Calculations on RuAsTe (P2_1, no. 4) with r2SCAN yield a mean distance from the Te site to its 4 nearest neighbours of 2.643 Å. Calculations on BeCuGaTe3 (Cc) with r2SCAN yield a mean distance from the Te site to its 4 nearest neighbours of 2.559 Å. Calculations on Mg2Cd2ZnTe5 (Cm, no. 8) with PBEsol yield a mean distance from the Te site to its 4 nearest neighbours of 2.768 Å.